Calculated properties

r2SCAN gives S segregated to the coincidence interface between Ru(0001) and N-terminated wurtzite AlN(000-1) (most energetically favourable site, 1 impurity atom per 0.76 nm², cell matching 4:3, misorientation 30°, strain on AlN 0.5%/0.5%) (remark: an idealized interface, with no sites tried inside the AlN) a shortest S–Ru interatomic distance involving the solute of 2.40 Å, a shortest S–N interatomic distance involving the solute of 3.08 Å, a net Bader charge of the S solute of -0.50 e and a site volume of the S solute from Voronoi tessellation of 13.4 Å3.